Calculated properties

Ba₄SbTe₂Cl (I4/mmm, tetragonal); r²SCAN+D3(BJ) (remark: doubtful); average ε_∞: 5.930; long-wavelength index of refraction (isotropic average): 2.435
Hf₂Nb₂CN (Cmmm, orthorhombic); r²SCAN+SOC; ΔE_f: -0.90 eV/atom
Ge₇C (Amm2, orthorhombic); HSE12; electronic DOS in a window of about ±0.2 eV centered on the Fermi energy: 0.038 states/eV per atom
CaTaIr (P4/nmm), on the lattice of CaHfIr; r2SCAN; basal-plane resistivity due to electron-phonon scattering at room temperature: 12.35 uOhm cm; e-ph resistivity at room temperature (I ∥ c): 72.19 uOhm cm; λ_e-ph: 0.220; electronic mean free path at room temperature: 10.45 nm
Rb2TiBrCl5 (I4mm); LDA; directionally averaged hole effective mass (harmonic mean): 1.175 m₀
cubic perovskite SrFeO₃ (Pm3̄m, cubic), +3% uniaxial strain along [001]; r²SCAN+SOC; electronic DOS in a window of about ±0.2 eV centered on the Fermi energy: 0.164 states/eV per atom; largest single-site spin moment (m_max): 3.374 μB; largest single-atom μ_orb (magnitude): 0.011 μB [experiment: unstrained SrFeO3 (cubic perovskite, Pm-3m): ordered moment 2.7 μB (for Fe, spiral order, near-stoichiometric oxygen)]
K₂BaMo₂O₈ (R3̄m, rhombohedral), +1% uniaxial strain along [1-100]; r²SCAN0; calculated band gap: 7.05 eV
NaO₃At (R3c, rhombohedral); r2SCAN; m_e*: 0.35 m₀
Rb₂ZnGeSe₄ (I4̄2m, tetragonal); PBEsol; Debye characteristic temperature from elastic data: 182.9 K
NaCl-type GaN, -1% uniaxial strain along [001]; PET-MAD-S 1.6 (machine-learned potential); κ_l,avg (300 K): 12.36 W/m-K; in-plane (⊥ c) lattice thermal conductivity at room temperature: 12.20 W/m-K; κ_L,c(300 K): 12.67 W/m-K; average κ_L at room temperature (isotopically pure): 12.43 W/m-K [experiment: GaN (P63mc): thermal conductivity 2 W/(cm K) (single crystal, 1e+18 carriers per cm³, in the basal plane, 298 K, n-type, laser flash), thermal conductivity 2 W/(cm K) (single crystal, 1e+18 carriers per cm³, along c, 298 K, n-type, laser flash); unstrained GaN (P63mc): thermal conductivity 1.95 W/(cm K)]
SrSiF6 (R-3); r2SCAN; static ε_r: 5.3
Sr₂CuSi (Amm2, orthorhombic); HSE06; electronic DOS in a window of about ±0.2 eV centered on the Fermi energy: 0.485 states/eV per atom; average Fermi velocity: 4.105 10⁵ m/s
CsNa₂LaI₆ (R3, rhombohedral); PBEsol (remark: without LO-TO splitting); maximum zone-center phonon frequency (no LO-TO splitting): 153 cm^-1
Na2ScSbTe4 (P2/m); LDA; ΔE_f: -0.82 eV/atom
V₅Ga (Cmmm, orthorhombic), on the lattice of V5Si; r²SCAN+rVV10; electronic DOS in a window of about ±0.2 eV centered on the Fermi energy: 1.006 states/eV per atom
LiGaCl₄ (I4̄, tetragonal); vdW-DF (remark: doubtful: it relaxed to a cell whose proportions differ from the given one's by over 8%); average volume per atom: 27.9 A^3/atom